r²SCAN+rVV10//rev-vdW-DF2 gives NiCl2 adsorbed on Ni-terminated δ-Ni2Si(100) (axes b < a < c) precovered with 3.8 N(CH3)2 per nm² (1.05 nm² cell) (remark: the same calculation in rev-vdW-DF2 missed its lab check on clean surfaces; the surface itself rearranges; the layer rearranges into a higher form than its reference, and a lower one may exist) a chemisorption or physisorption energy (negative if bound) of -3.11 eV and an E_ads − E_ads(clean surface), positive if weaker of 0.58 eV.
rev-vdW-DF2 with HSE06 band edges predicts that an In_Ge center in ordered GeSe0.75S0.25 (space group P-1, No. 2) (ordered alloy, Wyckoff site 2i with 1 S and 2 Se neighbors at an average distance of 2.53 Å, chemical potentials of the pure elements) (remark: not checked against measurements) has an E_form (EF at midgap) of -0.15 eV and an equilibrium charge state for a mid-gap Fermi level of -1 e.
RPBE//rev-vdW-DF2 predicts that NbBr5 on Si-terminated NbSi2(10-12) with a preadsorbed N(CH3)2 density of 3.3 × 10¹⁴ cm⁻² (slab cell with a surface area of 1.53 nm²) (remark: the same calculation in rev-vdW-DF2 missed its lab check on clean surfaces; the layer rearranges into a higher form than its reference, and a lower one may exist; it may split as it lands; the search may have missed a lower arrangement of the layer) has a chemisorption or physisorption energy (negative if bound) of 1.14 eV.
DD-PBE0 on HSE06 geometries predicts that Ge on Al's site next to interstitial O in alpha-Al2O3 (space group R-3c) (charge 0, spin 1/2, about C1 symmetry, nucleus: O with 3 Al at 1.83 to 2.03 Å and 1 Ge at 1.88 Å, 3.89 Å from the atom with the most spin) (remark: this charge is never the stable one) has a ¹⁷O isotropic hyperfine coupling constant of -22.2 MHz, an A_dip(¹⁷O) (A∥ = A_iso + 2A_dip) of -5.66 MHz and an atomic spin population (Voronoi partitioning) of 0.029 electrons.
r2SCAN meta-GGA predicts that a nearest-neighbor Zr_La–O_i pair in A-lanthanum sesquioxide (defect charge of -1) has an average Bader charge of 3 La atoms 4.5 Å from the defect center of 2.08 e, an average Bader charge of 3 La atoms 5.2 Å from the defect center of 2.08 e and a Bader charge of one La atom 5.6 Å from the defect center of 2.06 e.
HSE06 on r²SCAN geometries predicts that a Zn atom (bonded to 4 O; to 5 O without the defect; 3.96 Å from the defect) at an O vacancy (charge +2; the missing O was bonded to 2 In and 1 Ga; nearest metals In at 2.0 Å, Ga at 2.1 Å, In at 2.7 Å, Zn at 3.1 Å and Ga at 3.1 Å) in a-InGaZnO (In:Ga:Zn = 4:1:1) (remark: such values missed their lab check; a learned potential made the glass; the sign means little, as η is near 1) has a ⁶⁷Zn NMR quadrupolar coupling parameter C_Q of -15.6 MHz.
HSE06 hybrid DFT gives a nearest-neighbor S_O–O_i pair in quartz (silicon(IV) oxide) (space group P3221, No. 154) (minimum-energy configuration at every charge state) (remark: it may have changed its form; not checked against measurements) a (0/-2) charge transition level above the VBM at -2% biaxial strain in the (001) plane of 5.284 eV.
r²SCAN+rVV10 predicts that the band of the up-and-down vibration of H bonded to three Cu (one mode per cell) at the reacting site after the step aniline → NHPh* + H* (aniline dissociates at a bond to H) on pristine Cu(111) (0.9 nm² per periodic cell) (remark: not checked against measurements; the product may have lower forms) has a surface-normal component of the infrared intensity per cell of 1.2 km/mol.
HISS predicts that near-interfacial C_i defect in an a-Al2O3/a-InGaZn4O7 stack (1.3 Å into the amorphous Al2O3 from interface 2, bonded to 2 O + 1 Zn at charge +2, bonded to 1 Al + 1 In + 2 O at charge 0, Fermi level at the VBM of amorphous InGaZn4O7, against graphite) (remark: one site in one model; includes a wider rearrangement of the stack; not converged with the cell's size; not checked against measurements) has a formation energy of the defect with charge q = +1 of 1.00 eV and a formation energy of the defect with charge q = 0 of 4.07 eV.
ωB97M-V//ωB97X-D3(BJ) predicts that gas-phase protolytic ligand exchange between InF3 and CH3C(O)OH forming In(CH3C(O)O)F2 and HF has a ΔH_rxn at 298 K of -70.1 kJ mol⁻¹, a Gibbs free energy change for the reaction at 100 °C and 1 bar of -60.1 kJ mol⁻¹, a Gibbs free energy change for the reaction at 200 °C and 1 bar of -57.3 kJ mol⁻¹, a Gibbs free energy change for the reaction at 300 °C and 1 bar of -54.5 kJ mol⁻¹ and a Gibbs free energy change for the reaction at 400 °C and 1 bar of -51.8 kJ mol⁻¹.
LAK on r²SCAN geometries gives rutile GeO2 (P42/mnm) with Cl on 2.08% of the O sites (1.5×10²¹ cm⁻³) (periodic array of neutral dopants, at the undoped r2SCAN lattice, no spin-orbit coupling) (remark: not checked against measurements) a Fermi energy measured from the bottom of the conduction band of 1.230 eV.
r2SCAN meta-GGA gives a Zn atom (bonded to 4 O; to 5 O without the defect; 2.53 Å from the defect) at an O vacancy (charge +2; the missing O was bonded to 2 In, 1 Ga and 1 Zn; nearest metals In at 2.5 Å, Zn at 2.5 Å, In at 2.6 Å, Ga at 3.1 Å and Ga at 3.1 Å) in amorphous In-Ga-Zn oxide (In:Ga:Zn = 3:2:1) (remark: such values missed their lab check; a learned potential made the glass) a ⁶⁷Zn NMR quadrupolar coupling parameter C_Q of -31.9 MHz and a quadrupolar asymmetry parameter ηQ of 0.78.